First-principles data

With HISS + transition-state theory with r2SCAN prefactors, we obtain for H_i in a-Sn-Zn-O (Sn:Zn = 1:1) (mean of the values at the individual sites) (remark: a learned potential made the glass; not checked against measurements; in r2SCAN it would probably ionise first at some sites) a log10 of the lowest-barrier hop's rate per second (charge -1, H moves among the metals, at 100 °C) of -1.2, a log10 of the lowest-barrier hop's rate per second (charge -1, H moves among the metals, at 250 °C) of 2.9 and a log10 of the lowest-barrier hop's rate per second (charge -1, H moves among the metals, at 400 °C) of 5.2.
With DD-PBE0 + transition-state theory with r2SCAN prefactors, we obtain for missing oxygen atom in a low-density amorphous InGaZnO4 network of 4.75 g/cm³ (mean of the values at the individual sites) (remark: a learned potential made the glass; not checked against measurements; in r2SCAN it would probably ionise first at most sites; a larger cell would probably lower r2SCAN's barrier at most sites) a log10 of the lowest-barrier hop's rate per second (charge 0, the vacancy moves, at 100 °C) of -8.9, a log10 of the lowest-barrier hop's rate per second (charge 0, the vacancy moves, at 250 °C) of -2.4 and a log10 of the lowest-barrier hop's rate per second (charge 0, the vacancy moves, at 400 °C) of 1.1.
With HSE06 + transition-state theory with r2SCAN prefactors, we obtain for interstitial H in amorphous In-Si-Zn oxide (In:Si:Zn = 3:1:2) (mean over sites) (remark: a learned potential made the glass; not checked against measurements; in r2SCAN it would probably ionise first at some sites) a log10 of the lowest-barrier hop's rate per second (charge -1, H moves among the metals, at 100 °C) of 1.8, a log10 of the lowest-barrier hop's rate per second (charge -1, H moves among the metals, at 250 °C) of 5.1 and a log10 of the lowest-barrier hop's rate per second (charge -1, H moves among the metals, at 400 °C) of 6.9.
With HSE06 (relaxed in HSE06) + transition-state theory with r2SCAN prefactors, we obtain for the fluorine-on-oxygen substitutional defect in amorphous indium-gallium-zinc oxide (In:Ga:Zn molar ratio of 3:1:2) (mean of the values at the individual sites) (remark: a learned potential made the glass; not checked against measurements; a lower hop is often missed; one hop doesn't show how mobile it is) a log10 of the lowest-barrier hop's rate per second (charge +1, F moves to another place, at 100 °C) of -3.6, a log10 of the lowest-barrier hop's rate per second (charge +1, F moves to another place, at 250 °C) of 1.0 and a log10 of the lowest-barrier hop's rate per second (charge +1, F moves to another place, at 400 °C) of 3.5.
Calculations on H_O (one H on an O site) in amorphous In-Ga-Zn oxide with In:Ga:Zn = 2:1:3 (mean of the values at the individual sites) with HSE06 + transition-state theory with r2SCAN prefactors (remark: a learned potential made the glass; not checked against measurements; in r2SCAN it would probably ionise first at some sites) yield a log10 of the lowest-barrier hop's rate per second (charge +1, H moves among the metals, at 400 °C) of 0.1.
With HSE06 + transition-state theory with r2SCAN prefactors, we obtain for interstitial N2 in a-InGaZnO with In:Ga:Zn = 4:1:1 (average over sites adjacent to voids) (remark: a learned potential made the glass; not checked against measurements; a lower hop is often missed; one hop doesn't show how mobile it is) a log10 of the lowest-barrier hop's rate per second (charge 0, N2 moves to another place, at 100 °C) of -13.5, a log10 of the lowest-barrier hop's rate per second (charge 0, N2 moves to another place, at 250 °C) of -6.1 and a log10 of the lowest-barrier hop's rate per second (charge 0, N2 moves to another place, at 400 °C) of -1.9.
With HSE06 (relaxed in HSE06) + transition-state theory with r2SCAN prefactors, we obtain for an O vacancy with two H inside, in amorphous GaZnO (cation ratio Ga:Zn = 1:1) (mean of the values at the individual sites) (remark: a learned potential made the glass; not checked against measurements) a log10 of the lowest-barrier hop's rate per second (charge 0, from two H on metals to one H on metal and a hydroxyl, at 100 °C) of -5.8, a log10 of the lowest-barrier hop's rate per second (charge 0, from two H on metals to one H on metal and a hydroxyl, at 250 °C) of -0.5 and a log10 of the lowest-barrier hop's rate per second (charge 0, from two H on metals to one H on metal and a hydroxyl, at 400 °C) of 2.6.